{"compound": "glassy InGaZnO4", "system": "O atom (neighbours Zn at 1.95 Å (which has 4 O), Zn at 1.98 Å (3 O), In at 2.08 Å (5 O), Zn at 2.23 Å (5 O); 2.74 Å from the defect) at an O vacancy holding one H (charge -1; as H on metal; the missing O was bonded to 2 In, 1 Ga and 1 Zn; nearest metals In at 1.6 Å, In at 2.0 Å, Zn at 2.2 Å, Ga at 3.3 Å and Ga at 3.4 Å)", "method": "HSE06 on r2SCAN geometries", "remark": "such values missed their lab check; a learned potential made the glass; metals trap two of the electrons, and in HSE06 such forms are almost never as stable as charge +1", "oxygen-17 quadrupolar coupling C_Q [MHz]": 2.34, "EFG asymmetry parameter η": 0.78}